According to DD-PBE0 on HSE06 geometries, Cl on O's site next to F on O's site in monoclinic ZrO2 [P21/c] (charge +1, spin 1/2, on the O site with 3 Zr at a mean 2.09 Å and the O site with 3 Zr at a mean 2.09 Å, about C1 symmetry, nucleus: Zr with 7 O at 2.05 to 2.26 Å, 3.23 Å from the atom with the most spin) (remark: hardly checked against measurements for such a metal; the orbital term is left out, and may be large; the isotropic part lacks core polarization) has an anisotropic component (A∥ − A_iso)/2 of the ⁹¹Zr hyperfine tensor of -0.94 MHz.